Simulation summary

Task: estimate the PBE+D3(BJ) result for ordered In0.5Ga0.5S (R3m, #160).
Answer: E_form -0.6 eV per atom